Simulation summary

Crystal	Case	Functional	Remark	Log10 of the uptake rate on Mo(110) over that on hydroxylated cristobalite (250 °C)
bare Mo(110) versus α-cristobalite SiO2(101) with 4.9 single silanols per nm²	initial uptake of MoCl5 after the inhibitor aniline (100 Pa; a full layer wherever it stays), precursor supplied at 10 Pa	transition-state theory on r2SCAN+rVV10 (no better than guessing on published processes)	this method missed its lab check on sticking probabilities; first steps on ideal surfaces, not a film's selectivity; this approach missed its lab check on selectivity; uptake on hydroxylated cristobalite may be too high	0.0